At the PBEsol level, tetragonal CoPtAl$_2$ (space group P4/mmm) (remark: doubtful: the cell and its end members may not have kept one structure) shows an energy of mixing from CoAl and PtAl in the Pm-3m structure of 7.258 meV/atom.